Calculations on Na2Li2V4SeS7 (space group Cm) with DFT-PBEsol yield a bulk modulus of 82 GPa.
With DFT-PBEsol, we obtain for Ga2Al5P5As2 (space group Cm) a bulk modulus of 82 GPa.
Calculations on Au2Ba3CuMg3 (space group No. 189) with PET-OMAD-S (machine-learned potential) yield a bulk modulus of 31 GPa.
Calculations on Cu2MgSSiTe3 (space group No. 7) with MACE-MPA-0 (machine-learned potential) yield a bulk modulus of 50 GPa.
With DFT-r2SCAN, we obtain for GePd2Si3Ti4 (space group No. 38) a bulk modulus of 163 GPa.
Calculations on C3Hf2Zr2 (space group No. 2) with DFT-PBEsol (remark: doubtful: it relaxed to a cell whose proportions differ from the given one's by over 8%) yield a bulk modulus of 187 GPa.
Calculations on Mg2TiZr (space group No. 99) with EAM (force field) (remark: doubtful: it relaxed to a cell whose proportions differ from the given one's by over 8%) yield a bulk modulus of 71 GPa.
In the lab, K0.5Rb0.5Cl (alloy, rock salt, Fm-3m) shows a bulk modulus of 16.9 GPa (300 K, adiabatic, from single-crystal constants, resonance). With PET-OMAD-S+D3(BJ) (machine-learned potential), we obtain for Cl2KRb (space group No. 225) a bulk modulus of 25 GPa.
With DFT-PBEsol, we obtain for Al3Mn4 (space group No. 139) a bulk modulus of 190 GPa.
With DFT-PBEsol, we obtain for CHf4N5Zr2 (space group No. 12) a bulk modulus of 272 GPa.
With PET-OMat-S (machine-learned potential), we obtain for C8Hf2Nb3Ta3 (space group No. 12) a bulk modulus of 281 GPa.
With DFT-PBEsol, we obtain for AcBiCs2Te4 (space group No. 10) a bulk modulus of 26 GPa.
Calculations on Nb4V2Mo3 (space group P-3m1) with DFT-PBEsol yield a bulk modulus of 216 GPa.
Calculations on MoN4Nb2Zr (space group No. 156) with DFT-PBEsol yield a bulk modulus of 323 GPa.
Calculations on O2SrTl2 (space group No. 166) with SevenNet-0+D3(BJ) (machine-learned potential) yield a bulk modulus of 37 GPa.
With MACE-MPA-0 (machine-learned potential), we obtain for Ga3NbZr4 (space group No. 140) a bulk modulus of 106 GPa.